DFT results

formula, symmetry, system, theory, average binding energy Eb of H inserted into the lattice voids [eV], volume expansion upon H insertion [%], calculated electronic band gap with the voids filled by H atoms [eV]
Cu2RhIrRe2S8, I-42m, element: H, HSE06, -1.35, 3.4, 0.84